Crystal  Symmetry  System  Method  Result  measured
delafossite CuScO2  R-3m  -  PBEsol  ΔE_f -2.41 eV/atom  -
strontium metavanadate (SrV2O6)  Pbcn, #60  -  r2SCAN  shear modulus 47 GPa; modulus of elasticity in tension 123 GPa  -
ZrSnGe  Cmcm, #63  -  Ziman's formula (on r²SCAN's electron-phonon coupling, with PBEsol's spin-orbit correction)  (1/ρ)(dρ/dT) of the phonon-limited resistivity at 300 K in r2SCAN with any SOC correction 0.358 % per K  -
cubic thallic oxide  -  -  r²SCAN+rVV10  mass per unit volume 10.29 g/cm3; signed distance to the hull of all other phases (positive above) -237 meV per atom; E_coh per atom 3.49 eV/atom  density 9.65 g/cm³ (288 to 298 K, brown form), cohesive energy 3.12 eV per atom (heats of formation)
NaZn4Sb3  P63/mmc, #194  -  r²SCAN+rVV10  mass per unit volume 5.56 g/cm3; signed distance to the hull of all other phases (positive above) 18 meV per atom; E_coh per atom 2.19 eV/atom; DOS at the Fermi level 0.04 per eV per atom  -
PrIr3B2  P6/mmm, #191  -  linear response in r²SCAN  electron-phonon coupling strength 0.77  -
manganese aluminate (MnAl2O4)  Imma, #74  (101) surface plane  r2SCAN  surface formation energy 1.43 J/m^2  -
RbK2TbV2O8  P-3m1, #164  -  r2SCAN  high-frequency dielectric constant 3.18; lowest zone-center optical phonon frequency 42 cm⁻¹; highest zone-centre vibrational frequency including the LO shift 994 cm⁻¹  -
Bi2ZnF8  C2/m, #12  -  HSE06  ΔE_f -2.45 eV/atom  -
TmFe2Si2  I4/mmm, #139  -  r2SCAN  mass per unit volume 7.37 g/cm3; signed distance to the hull of all other phases (positive above) -44 meV per atom; DOS at the Fermi level 0.29 per eV per atom  -
huebnerite manganese tungstate  -  -  PBEsol+DMFT at 600 K with no U on the anions  E(α = 5 μm⁻¹) in DMFT (insulator) 2.6 eV; DMFT-calculated linear absorption coefficient for 633 nm light 0.0 per μm; R(633 nm) from DMFT 19 %; energy gap of the paramagnetic state in the DFT+DMFT calculation of optical properties 2.4 eV; fraction of incident solar energy absorbed by the 200 nm insulating layer in DMFT 15 %  -
Nb2BC  Cmcm  -  r2SCAN  phonon-limited resistivity at 300 K along the most conductive direction (r2SCAN, with any spin-orbit correction) 25.35 uOhm cm  -